Compound & Case & Functional & Remark & Result \\
\hline
amorphous In-Ga oxide (In:Ga = 1:2) & nearest metal to an H on metal at an O vacancy holding two H (charge +2) & LAK ΔSCF on r2SCAN geometries & not checked against measurements; a learned potential made the glass; without the cell's charged background, about 0.2 eV higher per unit of positive charge; some sites aren't minima in HSE06; some sites include a lasting rearrangement of the glass & core-level Ga 2p binding-energy shift (relative to its element's mean in the defect-free film, mean over 8 sites where that is Ga) 0.21 eV; core-level Ga 2p binding-energy shift (relative to its element's mean in the defect-free film, lowest of 8 sites where that is Ga) -0.04 eV; core-level Ga 2p binding-energy shift (relative to its element's mean in the defect-free film, highest of 8 sites where that is Ga) 0.52 eV; core-level Ga 2p binding-energy shift (relative to its element's mean in the defect-free film, mean over the 4 sites where it's bonded to 3 O and 1 H) 0.20 eV; core-level Ga 2p binding-energy shift (relative to its element's mean in the defect-free film, mean over the 4 sites where it's bonded to 4 O and 1 H) 0.23 eV \\
non-crystalline Ga2O3 & Ga atom (with a share of the trapped electrons; neighbours O at 1.88, 1.89 and 1.93 Å; nearest metal Ga at 2.45 Å; 5.11 Å from the defect) at interstitial H (charge -1; as a hydroxyl; nearest metals Ga at 2.3 Å, Ga at 2.5 Å, Ga at 2.7 Å, Ga at 2.8 Å and Ga at 3.0 Å) & r2SCAN ΔSCF & not checked against measurements; a learned potential made the glass; metals trap two of the electrons; includes a lasting rearrangement of the glass; without the cell's charged background, about 0.2 eV higher per unit of positive charge & core-level Ga 2p binding-energy shift (relative to its element's mean in the defect-free film) -0.55 eV \\